First-principles data

NbW$_{6}$CN$_{6}$ [P3m1], substitutional As impurity at the N site (AsN) (site 4 of 6), As doping level: 16.7%
functional: optB86b-vdW
density of states within about 0.4 eV of the Fermi level: 0.418 states/eV per atom

NiBiSe [P2$_{1}$3]
functional: LDA
density of states within about 0.4 eV of the Fermi level: 0.511 states/eV per atom

Nb$_{7}$Au [P4/mmm], neutral B interstitial (B$_{i}$), simulation box of 32 atoms
functional: r²SCAN
density of states within about 0.4 eV of the Fermi level: 0.821 states/eV per atom

LaPdHg [P31m], substitutional Co impurity at the Pd site (CoPd) (next to 6 Hg and 3 La), substituted fraction x = 1/9
functional: r2SCAN+rVV10
density of states within about 0.4 eV of the Fermi level: 0.663 states/eV per atom
spin polarisation near the Fermi level: -2.72 %
net spin moment of the cell: 1.527 μB
largest spin moment on one atom: 1.787 μB

discandium carbide [P-3m1], substitutional Ag impurity at the Sc site (AgSc), substituted fraction x = 1/18
functional: r2SCAN+SOC
density of states within about 0.4 eV of the Fermi level: 0.636 states/eV per atom

Hf$_{8}$C$_{3}$N$_{3}$S$_{2}$ [P-3m1], neutral Hf vacancy (VHf) (next to 6 N), simulation box of 48 atoms
functional: GGA-PBEsol
density of states within about 0.4 eV of the Fermi level: 0.249 states/eV per atom

Li$_{8}$Rh$_{4}$AlGa$_{3}$ [P-43m]
functional: optB88-vdW
density of states within about 0.4 eV of the Fermi level: 0.317 states/eV per atom

NbRhPtPd [I-4m2], neutral Nb on the Pd site (NbPd), simulation box of 32 atoms
functional: HSEsol
density of states within about 0.4 eV of the Fermi level: 0.421 states/eV per atom

cubic titanium trialuminide, substitutional Zr impurity at the Ti site (ZrTi), substituted fraction x = 1/8
functional: N12-SX
density of states within about 0.4 eV of the Fermi level: 0.406 states/eV per atom

Ba$_{2}$Au$_{3}$Zn$_{4}$Ge [P-4m2], neutral Zn vacancy (VZn) (site 2 of 3), simulation box of 30 atoms
functional: r2SCAN+SOC
density of states within about 0.4 eV of the Fermi level: 0.413 states/eV per atom

full-Heusler TiMn$_{2}$Al
functional: r²SCAN
remark: doubtful
density of states within about 0.4 eV of the Fermi level: 0.617 states/eV per atom
spin polarisation near the Fermi level: -12.23 %
largest spin moment on one atom: 2.469 μB

Ca$_{3}$In$_{12}$Sn [P4/mmm], substitutional Tl impurity at the In site (TlIn) (site 1 of 5), substituted fraction x = 1/24
functional: r²SCAN
density of states within about 0.4 eV of the Fermi level: 0.451 states/eV per atom

Mo$_{2}$AsP [P-6m2], neutral P vacancy (VP), simulation box of 36 atoms
functional: N12
density of states within about 0.4 eV of the Fermi level: 0.581 states/eV per atom

Ga$_{3}$Al$_{3}$N$_{5}$As [P3m1], neutral F interstitial (F$_{i}$), simulation box of 48 atoms
functional: r2SCAN+SOC
density of states within about 0.4 eV of the Fermi level: 0.061 states/eV per atom

Sc$_{2}$HfIr$_{9}$ [P4/mmm], substitutional Cu impurity at the Ir site (CuIr) (site 1 of 4), substituted fraction x = 1/18
functional: r²SCAN
density of states within about 0.4 eV of the Fermi level: 0.821 states/eV per atom

Rh4PtAl5 [P4/mmm]
functional: optPBE-vdW
density of states within about 0.4 eV of the Fermi level: 0.323 states/eV per atom

SnGe$_{7}$ [C2/m]
functional: r²SCAN
density of states within about 0.4 eV of the Fermi level: 0.034 states/eV per atom

Mo5RuAl2 [P-4m2], Zn substituting for Al, 1 in 8
functional: HSE06
density of states within about 0.4 eV of the Fermi level: 0.422 states/eV per atom

WRu2Ga [P4/mmm]
functional: r²SCAN
density of states within about 0.4 eV of the Fermi level: 0.574 states/eV per atom

Pd6InSb [P-6m2], neutral Pd vacancy (site 1 of 2), 24-atom cell
functional: rev-vdW-DF2
density of states within about 0.4 eV of the Fermi level: 0.463 states/eV per atom

CrPtPd$_{6}$ [P4/mmm], substitutional Ag impurity at the Pt site (AgPt), substituted fraction x = 1/4
functional: GGA-PBEsol
density of states within about 0.4 eV of the Fermi level: 1.327 states/eV per atom
spin polarisation near the Fermi level: 30.64 %
largest spin moment on one atom: 2.664 μB

Sc$_{5}$Si$_{3}$ [P6$_{3}$/mcm], substitutional Sb impurity at the Sc site (SbSc) (15-fold site), substituted fraction x = 1/20
functional: SG4
density of states within about 0.4 eV of the Fermi level: 0.684 states/eV per atom

Ru3Pt4NiAl4 [Cm]
functional: HSEsol
density of states within about 0.4 eV of the Fermi level: 0.494 states/eV per atom

LaPdGeN [P4/nmm]
functional: GGA-PBEsol
density of states within about 0.4 eV of the Fermi level: 0.370 states/eV per atom

BaMnPF [P4/nmm], neutral F vacancy (VF), simulation box of 32 atoms
functional: r²SCAN
density of states within about 0.4 eV of the Fermi level: 0.305 states/eV per atom
net spin moment of the cell: 38.1 μB
largest spin moment on one atom: 4.278 μB

MoRu$_{2}$Ni [P4/mmm], neutral Ni vacancy (VNi), simulation box of 32 atoms
functional: AM05
density of states within about 0.4 eV of the Fermi level: 0.922 states/eV per atom

Ni$_{5}$Sb$_{2}$ [P-1], substitutional Au impurity at the Ni site (AuNi) (site 3 of 4), substituted fraction x = 1/20
functional: LDA
remark: doubtful: the cells may differ in a second way, such as a distortion that only some of them made, so their differences needn't come from the stated change
density of states within about 0.4 eV of the Fermi level: 0.772 states/eV per atom

Sc4RhPd2In [R-3m], Li substituting for Pd, 1 in 8
functional: HISS
density of states within about 0.4 eV of the Fermi level: 0.425 states/eV per atom

SrAuAg [Pnma], substitutional Ba impurity at the Sr site (BaSr), substituted fraction x = 1/8
functional: HISS
density of states within about 0.4 eV of the Fermi level: 0.288 states/eV per atom

Ta2WTiC4 [Cmmm], neutral Ti vacancy, 32-atom cell
functional: r²SCAN
density of states within about 0.4 eV of the Fermi level: 0.316 states/eV per atom

HfZrIr$_{6}$ [P4/mmm]
functional: GGA-PBEsol
density of states within about 0.4 eV of the Fermi level: 0.729 states/eV per atom

D03 Fe$_{3}$Ga
functional: rVV10
density of states within about 0.4 eV of the Fermi level: 1.030 states/eV per atom
spin polarisation near the Fermi level: -32.91 %
largest spin moment on one atom: 2.378 μB
experiment: ordered moment 1.5 μB (for Fe, 298 K, site A)